DFT results

The (1 1 0) face of cubic La1 O6 Os1 Rb2 (Fm-3m, no. 225) (slab thickness = 6.0 Å) was studied in optB88-vdW, where its density of states N(E) averaged over approximately E_F ± 0.2 eV equals 0.450 states/eV per atom.

The (0 0 1) face of tetragonal Al1 Cu2 (I4_1/amd, no. 141) (slab thickness = 22.2 Å) was studied in DFT-HSE06, where its density of states N(E) averaged over approximately E_F ± 0.2 eV equals 0.233 states/eV per atom.

The (1 0 0) face of tetragonal Ge2 Y3 (P4/mbm, no. 127) (slab thickness = 3.8 Å) was studied in DFT-PBEsol, where its density of states N(E) averaged over approximately E_F ± 0.2 eV equals 1.630 states/eV per atom.

Within SOGGA, monoclinic Pt7 Rh3 (C2/m, no. 12) is found to have a density of states N(E) averaged over approximately E_F ± 0.2 eV of 1.814 states/eV per atom.